Calculated properties

formula	system	theory	remark	residual outward E_trans of escaped NH₂ (est., E_recoil = 5.31 eV) [eV]	residual outward E_trans of escaped NH₂ (est., E_recoil = 6.655 eV) [eV]
AlN(0001) with three of every four top Al atoms bonded to NH₂ and the fourth to NH₃	recoil ejection of NH2 from the surface, COM kick to NH₂ along the outward normal, 1 N-Al bond to slab, group's N at depth 0.57 Å from topmost atom, A_cell = 1.00 nm², T = 0 K	r²SCAN molecular dynamics	not checked against measurements	0.00	1.70